First-principles data

Q: What does HSE06 on r²SCAN geometries give for an O atom (bonded to 2 In and 1 Ga at 1.80 to 2.16 Å) in amorphous InGaZnO4 (cooled at 3 K/ps) (defect-free, quenched sample 7) (remark: such values missed their lab check; a learned potential made the glass)?
A: The ¹⁷O QCC (C_Q) is 5.44 MHz.